Simulation summary

- ZrTaAl<sub>4</sub> (F-43m): r²SCAN shear modulus 100 GPa, Young's modulus 242 GPa, Poisson ratio 0.21, density 6.37 g/cm³, hydrostatic bulk modulus 140 GPa, universal anisotropy index 0.03
- Sc<sub>6</sub>WTe<sub>2</sub> (P-62m): r²SCAN shear modulus 39.3 GPa, Young's modulus 98.8 GPa, Poisson ratio 0.26, density 5.70 g/cm³, hydrostatic bulk modulus 66.8 GPa, universal anisotropy index 0.40
- PtIrS4 (C2/m): r2SCAN+rVV10 shear modulus 44.9 GPa, Young's modulus 112 GPa, Poisson ratio 0.25, density 8.19 g/cm³, hydrostatic bulk modulus 59.6 GPa, universal anisotropy index 2.1
- CrTi<sub>2</sub>Te<sub>6</sub> (C2/m): r2SCAN+rVV10 shear modulus 18.3 GPa, Young's modulus 46.4 GPa, Poisson ratio 0.27, density 6.24 g/cm³, hydrostatic bulk modulus 30.6 GPa, universal anisotropy index 1.5
- C<sub>4</sub>H<sub>3</sub>N<sub>3</sub>O<sub>4</sub>Zn (Pca2<sub>1</sub>): r2SCAN+rVV10 shear modulus 5.4 GPa, Young's modulus 14.9 GPa, Poisson ratio 0.38, density 2.18 g/cm³, hydrostatic bulk modulus 18.5 GPa, universal anisotropy index 2.2
- MnNi4Al3 (R-3m): r²SCAN shear modulus 60.8 GPa, Young's modulus 163 GPa, Poisson ratio 0.34, density 6.49 g/cm³, hydrostatic bulk modulus 170 GPa, universal anisotropy index 7.3
- GaRhTaO<sub>6</sub> (P4<sub>2</sub>nm): r²SCAN shear modulus 87.7 GPa, Young's modulus 234 GPa, Poisson ratio 0.34, density 7.72 g/cm³, hydrostatic bulk modulus 237 GPa, universal anisotropy index 1.8
- Ti<sub>4</sub>C<sub>2</sub>BiSb (P-6m2): r²SCAN shear modulus 48.0 GPa, Young's modulus 129 GPa, Poisson ratio 0.34, density 7.36 g/cm³, hydrostatic bulk modulus 132 GPa, universal anisotropy index 1.7